Computed values

InPaO₃ (space group Pm3̄m) by HSE06, of the electrons alone, at long wavelengths → refractive index anisotropy (Δn) 0.000, refractive index n 2.389